Simulation summary

t-phase (P42/nmc) HfO2 with Al and Sc dopants on 3.12% and 3.12% of the cation sites and compensating vacancies on 1.56% of the O sublattice, stress-free, one quasi-random Hf30AlScO63 cell by HSE06 on r2SCAN+rVV10 geometries (remark: the same calculation in r2SCAN+rVV10 missed its lab check; the tetragonal cell is distorted, and is tetragonal only on average) -> energy relative to the polar o-phase (Pca2_1) 20.4 meV per formula unit
antipolar Pbca phase of Hf0.5Zr0.5O2 with Ca substituted on 3.12% of the cation sites and 1.56% of the O sites vacant for charge compensation, stress-free, one quasi-random Zr16Hf15CaO63 cell by r2SCAN+rVV10 (remark: not checked against measurements) -> energy relative to the polar o-phase (Pca2_1) -14.7 meV per formula unit